Calculated properties

Within rVV10, Na_Nb (site 1 of 3) in 4H-niobium(IV) selenide (on 1 of 16 sublattice sites) (remark: doubtful: the cells may differ in a second way, such as a distortion that only some of them made, so their differences needn't come from the stated change) is found to have a N(E) within ~0.4 eV of EF of 0.698 states/eV per atom.
Ir_Al in AlTi₂C MAX phase [P6₃/mmc] (on 1 of 8 sublattice sites) was studied in HSE, where its N(E) within ~0.4 eV of EF equals 0.376 states/eV per atom.
Within optB88-vdW, Au₂AgInSb (gold silver indium antimonide) [P3m1] is found to have a N(E) within ~0.4 eV of EF of 0.378 states/eV per atom.
Al₈C₃N₄ [R3̄m] was studied in HSEsol, where its N(E) within ~0.4 eV of EF equals 0.071 states/eV per atom.
Ga_Sn in intermetallic Ca₃Au₄Sn [R3̄m] (on 1 of 4 sublattice sites) was studied in optB88-vdW, where its N(E) within ~0.4 eV of EF equals 0.404 states/eV per atom.
Within GGA-PBEsol, neutral V_W (site 2 of 3) in intermetallic W₇Mo [R3̄m] (32-atom host supercell) (remark: doubtful) is found to have a N(E) within ~0.4 eV of EF of 0.470 states/eV per atom.
intermetallic SrRuIr₂Ga₄ [R3̄m] was studied in r2SCAN+SOC, where its N(E) within ~0.4 eV of EF equals 0.365 states/eV per atom.
Neutral V_C (next to 6 Nb) in Zr₂Nb₂C₃ (zirconium niobium carbide) [R3̄m] (28-atom host supercell) was studied in r²SCAN, where its N(E) within ~0.4 eV of EF equals 0.440 states/eV per atom.
Within HSE, Ni₆Sc₄SiGe [P3̄m1] is found to have a N(E) within ~0.4 eV of EF of 0.343 states/eV per atom.
Within DFT-LDA, neutral Cᵢ in C15 Al₂Sc [Fd3̄m] (24-atom host supercell) is found to have a N(E) within ~0.4 eV of EF of 0.495 states/eV per atom.
Ni_Cr in intermetallic Cr₂Rh [Fd3̄m] (on 1 of 16 sublattice sites) was studied in r²SCAN, where its N(E) within ~0.4 eV of EF equals 0.861 states/eV per atom.
Within HSE03, neutral Bi_Au in intermetallic PdAuBi₆ [R3̄] (32-atom host supercell) is found to have a N(E) within ~0.4 eV of EF of 0.481 states/eV per atom.